DFT results

| formula | symmetry | system | theory | remark | result |
|---|---|---|---|---|---|
| Y2ScInN4 | R3m | - | GGA-PBEsol | - | hole mass (harmonic mean over directions) 0.421 m_e |
| beta-BiI | C2/m | +3.6% biaxial strain in the (100) plane, other dimensions held | PBE+D3(BJ) | - | hole mass (harmonic mean over directions) 0.253 m_e; energy relative to the unstrained cell 12.18 meV/atom; mean in-plane stress, positive in tension 1.262 GPa |
| CsAu3SbCl | P3m1 | - | r²SCAN+D3(BJ) | doubtful: it relaxed to a cell whose proportions differ from the given one's by over 8% | hole mass (harmonic mean over directions) 0.319 m_e |
| Ga3ScO6 | R32 | - | GGA-PBE | doubtful | hole mass (harmonic mean over directions) 1.933 m_e |
| GeSe | - | sheet, on the lattice of GeS | LDA | doubtful: the gap is so narrow that the bands may be inverted | hole mass (harmonic mean over directions) 0.047 m_e |
| PbSrHf2O6 | Pmm2 | - | r²SCAN | doubtful | hole mass (harmonic mean over directions) 1.788 m_e |
| Sc4AlBN6 | P3m1 | on the lattice of Ga4AlBN6 | GGA-PBEsol | - | hole mass (harmonic mean over directions) 1.360 m_e |
| Hg2PbS2Se | I-4m2 | - | GGA-PBE | - | hole mass (harmonic mean over directions) 0.381 m_e; elastic constant C11 57.42 GPa; elastic constant C12 27.79 GPa; elastic constant C13 37.48 GPa; elastic constant C33 50.55 GPa |